RPA@PBEsol run on antiperovskite Cu₄N (remark: doubtful: it includes the strain energy of another functional's geometry) finished: E_f = 0.30 eV per atom
DFT-LDA run on NiCu₁₀Al₃ (space group #156) (remark: doubtful: it includes the strain energy of another functional's geometry) finished: E_f = -0.01 eV per atom
rVV10 run on C6H12N4O8Si (space group P-1) finished: E_f = -0.40 eV per atom
HSE06 hybrid DFT run on Rh₄Ir₆NiRu (space group #2) (remark: doubtful: it includes the strain energy of another functional's geometry) finished: E_f = 0.03 eV per atom
SevenNet-l3i5 (machine-learned potential) run on TaPtNi₂ (space group #123) finished: E_f = -0.45 eV per atom
GGA-PBEsol run on Na₄Ga₃Ge (space group #25) finished: E_f = 0.00 eV per atom
optB88-vdW run on Sc3IrRhSn (space group I4/mmm) (remark: doubtful: it includes the strain energy of another functional's geometry) finished: E_f = -0.94 eV per atom
SevenNet-0 (machine-learned potential) run on Fe₅Pt₃ (space group #12) finished: E_f = -0.16 eV per atom
r2SCAN meta-GGA run on Ni₄Pd₃In₃ (space group #10) finished: E_f = -0.10 eV per atom
GGA-PBEsol run on Ga₃Al₂P₄Bi (space group #160) finished: E_f = -0.30 eV per atom
r2SCAN meta-GGA run on CaBSbO₅ (space group #152) finished: E_f = -2.26 eV per atom
PET-MAD-S 1.6 (machine-learned potential) run on InP (space group Pm-3m) finished: E_f = 0.38 eV per atom; vs experimental value: InP (F-43m): formation enthalpy = -22 kcal/mol, or -0.477 eV/atom
GGA-PBEsol run on AgGaTeS (space group I212121) finished: E_f = -0.34 eV per atom
optB88-vdW run on CuCoCl₃I (space group #1) (remark: doubtful: it includes the strain energy of another functional's geometry) finished: E_f = -0.65 eV per atom
DFT-LDA run on RbLiAgF₆ (space group #163) (remark: doubtful: it includes the strain energy of another functional's geometry) finished: E_f = -1.99 eV per atom
DFT-LDA run on Ba2NiCuAs2 (space group P-6m2) finished: E_f = -0.72 eV per atom
r2SCAN meta-GGA run on La2Ru2PbSi (space group P4mm) finished: E_f = -0.57 eV per atom
DFT-LDA run on Pt₅CoCu₄Bi₂ (space group #8) (remark: doubtful: it includes the strain energy of another functional's geometry) finished: E_f = 0.09 eV per atom
HSE06 hybrid DFT run on MgZn₂SeTe₂ (space group #71) (remark: doubtful: it includes the strain energy of another functional's geometry) finished: E_f = -0.57 eV per atom
optB88-vdW run on Cd₃SbI₃ (space group #6) finished: E_f = -0.61 eV per atom
vdW-DF-cx run on LaIrRhPt3 (space group Imma) (remark: doubtful: it includes the strain energy of another functional's geometry) finished: E_f = -0.57 eV per atom
PET-MAD-S 1.6 (machine-learned potential) run on MgAgCd₂Te₄ (space group #40) finished: E_f = -0.53 eV per atom
PET-OMat-S (machine-learned potential) run on Mn₂InGe (space group #123) finished: E_f = 0.11 eV per atom
PET-OMat-S (machine-learned potential) run on TaW₂C₂ (space group #194) finished: E_f = -0.07 eV per atom